α-cobalt (P63/mmc); hybrid DFT (HSE06) (remark: doubtful: it includes the strain energy of another functional's geometry); energy relative to the Pm-3n structure 102.6 meV/atom
hcp Ta (P63/mmc); EAM (force field); energy relative to the Pm-3n structure 103.1 meV/atom
fcc aluminum; DFT-LDA (remark: doubtful: it includes the strain energy of another functional's geometry); energy relative to the Pm-3n structure -78.97 meV/atom